Simulation summary

Task: estimate the r²SCAN+rVV10 result for CsO2Tl (space group #122).
Answer: cell volume per atom 21 Å3/atom

Q: What does r2SCAN meta-GGA give for NaSbSe2 (space group #2)?
A: The net magnetic moment μ is 0.0 μB/atom.

Q: What does DFT (PBE) give for CsFeI7Sb (space group #160)?
A: The cell volume per atom is 49 Å3/atom.

Q: What does HSE06 hybrid DFT give for Fe3(PO4)2 (space group P21/c)?
A: The computed minimum direct energy gap is 3.74 eV and the mass density is 3.50 g/cm^3.
Measurements on it find a density of 3.94 g/cm³ (sarcopside, calculated from X-ray cell).

Task: estimate the r2SCAN meta-GGA result for Ba2CaO6U (space group #225).
Answer: formation enthalpy -3.4 eV/atom
When Ba2CaO6U (perovskite type) is measured, the formation enthalpy is -3295.8 kJ/mol (298.15 K, solution calorimetry).

Task: estimate the r²SCAN+rVV10 result for Cr2F7Tl (space group #12).
Answer: K0 37 GPa

Q: What does r2SCAN meta-GGA give for KBaCeBiO6 (space group F-43m)?
A: The net magnetic moment μ is 0.0 μB/atom.

Q: What does r2SCAN meta-GGA give for Y4O4S3 (space group Amm2)?
A: The shear modulus of elasticity is 50 GPa and the tensile modulus is 128 GPa.

Task: estimate the r2SCAN meta-GGA result for ordered Rb0.5K0.5LiO (space group #129).
Answer: mass density 3.30 g/cm^3, energy relative to the most stable decomposition products 26 meV atom⁻¹ and cohesive energy per atom 3.26 eV/atom

Q: What does r²SCAN+U give for F2Zn (space group #122)?
A: The net magnetic moment μ is 0.0 μB/atom.

Task: estimate the G0W0@r²SCAN result for Au3La3Sb4 (space group #220) (start: r²SCAN).
Answer: difference between the direct and fundamental band gaps (G0W0 from r2SCAN) 0.16 eV

Q: What does r2SCAN meta-GGA give for Ba2F6FeI (space group #123)?
A: The r2SCAN saturation magnetization μ_0M_s is 0.00 T.